Calculations on (H2)_i in a-InGaZnO4 (mean over sites next to voids) with DD-PBE0 + transition-state theory with r²SCAN prefactors (remark: a learned potential made the glass; not checked against measurements) yield a lg of the lowest-barrier H2 hop rate in s⁻¹ at 100 °C and charge 0 of -0.7, a lg of the lowest-barrier H2 hop rate in s⁻¹ at 250 °C and charge 0 of 3.1 and a lg of the lowest-barrier H2 hop rate in s⁻¹ at 400 °C and charge 0 of 5.1.